With ωB97M-V//ωB97X-D3(BJ), we obtain for gaseous Co(NH2)2 (name: diamidocobalt) a cobalt 3d content of the orbital containing the added electron in the relaxed negative ion of 54 %, a cobalt 4s content of the orbital containing the added electron in the relaxed negative ion of 39 % and an rms radius of the added electron's orbital at the anion equilibrium geometry of 1.6 angstrom.
Calculations on gaseous CoCp(N2) (name: (cyclopentadienyl)(dinitrogen)cobalt) with ωB97M-V//ωB97X-D3(BJ) (remark: spin-contaminated) yield a cobalt 3d content of the orbital containing the added electron in the relaxed negative ion of 84 %, a nitrogen 2p content of the orbital containing the added electron in the relaxed negative ion of 10 % and an rms radius of the added electron's orbital at the anion equilibrium geometry of 1.2 angstrom.
With ωB97M-V//ωB97X-D3(BJ), we obtain for gaseous CoF(CO)3 (name: tricarbonylfluorocobalt) a cobalt 3d content of the orbital containing the added electron in the relaxed negative ion of 67 %, a carbon 2p content of the orbital containing the added electron in the relaxed negative ion of 14 %, an oxygen 2p content of the orbital containing the added electron in the relaxed negative ion of 7 %, a fluorine 2p content of the orbital containing the added electron in the relaxed negative ion of 5 %, a carbon 2s content of the orbital containing the added electron in the relaxed negative ion of 5 % and an rms radius of the added electron's orbital at the anion equilibrium geometry of 1.4 angstrom.
Calculations on gaseous CoOCl (name: chlorooxocobalt) with ωB97M-V//ωB97X-D3(BJ) yield a cobalt 3d content of the orbital containing the added electron in the relaxed negative ion of 56 %, a cobalt 4s content of the orbital containing the added electron in the relaxed negative ion of 33 %, an oxygen 2p content of the orbital containing the added electron in the relaxed negative ion of 10 % and an rms radius of the added electron's orbital at the anion equilibrium geometry of 1.3 angstrom.
With ωB97M-V//ωB97X-D3(BJ), we obtain for gaseous CoF2 (name: cobalt difluoride) a cobalt 3d content of the orbital containing the added electron in the relaxed negative ion of 51 %, a cobalt 4s content of the orbital containing the added electron in the relaxed negative ion of 47 % and an rms radius of the added electron's orbital at the anion equilibrium geometry of 1.5 angstrom.
Calculations on gaseous Co(CO)2(NO)(NH3) (name: amminedicarbonyl(nitrosyl)cobalt) with ωB97M-V//ωB97X-D3(BJ) (remark: spin-contaminated; the ion is at best metastable) yield a cobalt 3d content of the orbital containing the added electron in the relaxed negative ion of 82 %, a nitrogen 2p content of the orbital containing the added electron in the relaxed negative ion of 6 % and an rms radius of the added electron's orbital at the anion equilibrium geometry of 1.2 angstrom.